First-principles data

At the ωB97M-V//r²SCAN+rVV10 level, the reaction Ga* + 3 F* + 3 Sn(acac)2(g) → Ga vacancy + Ga(acac)3(g) + 3 SnF(acac)(g) at a top Ga atom (originally bonded to 6 F) on GaF3(01-12) at its sixfold site (2.01 nm² cell) (remark: r2SCAN+rVV10 missed its lab check on which materials etch) shows an overall reaction energy per atom removed of 2.57 eV.